{"compound": "amorphous In2O3", "system": "O atom (bonded to 4 In; 3.73 Å from the defect) at an O vacancy holding one H (charge -1; as H on metal; the missing O was bonded to 3 In; nearest metals In at 1.7 Å, In at 1.9 Å, In at 2.2 Å, In at 3.3 Å and In at 3.7 Å)", "method": "LAK on r2SCAN geometries", "remark": "such values missed their lab check; a learned potential made the glass; the structure isn't a minimum in HSE06; it may ionize in a larger cell; metals trap two of the electrons, and in HSE06 such forms are almost never as stable as charge +1", "nuclear quadrupole coupling constant C_Q of ¹⁷O [MHz]": -1.14}
{"compound": "amorphous ternary oxide containing indium and zinc in a mole ratio of 5 to 1", "system": "O atom (bonded to 4 In; 3.35 Å from the defect) at interstitial H (charge -1; as H on metal; nearest metals In at 1.9 Å, In at 1.9 Å, In at 3.2 Å, In at 3.2 Å and In at 3.5 Å)", "method": "LAK on r2SCAN geometries", "remark": "such values missed their lab check; a learned potential made the glass; usually not the lowest form at this charge; includes a lasting rearrangement of the glass", "nuclear quadrupole coupling constant C_Q of ¹⁷O [MHz]": 3.79}
{"compound": "amorphous ternary oxide containing gallium and zinc in a mole ratio of 1 to 2", "system": "O atom (bonded to 2 Ga and 1 Zn; 3.54 Å from the defect) at an O vacancy (charge +2; the missing O was bonded to 4 Zn; nearest metals Zn at 1.9 Å, Zn at 2.1 Å, Zn at 2.4 Å, Zn at 3.0 Å and Zn at 3.3 Å)", "method": "LAK on r2SCAN geometries", "remark": "such values missed their lab check; a learned potential made the glass", "nuclear quadrupole coupling constant C_Q of ¹⁷O [MHz]": 3.96}
{"compound": "amorphous ternary oxide containing gallium and zinc in a mole ratio of 1 to 1", "system": "O atom (bonded to 1 Ga and 2 Zn at 1.81 to 1.95 Å), defect-free, melt-quenched sample 5", "method": "DFT (r2SCAN)", "remark": "such values missed their lab check; a learned potential made the glass", "nuclear quadrupole coupling constant C_Q of ¹⁷O [MHz]": 4.89, "η_Q": 0.48}